First-principles data

When Sn_6 cluster on 1L-WS2 (minimum-energy piled-up or vertical arrangement) is calculated with r²SCAN+rVV10, the minimum intra-cluster Sn-Sn bond length is 2.87 Å, the shortest distance to a surface S atom is 3.53 Å, the Σq_Bader over the cluster atoms is 0.14 e, the total Hirshfeld spin moment of the cluster is 0.0 μ_B and the binding energy of the cluster to the surface, relative to the free cluster in the same frozen geometry (positive if bound) is 0.65 eV.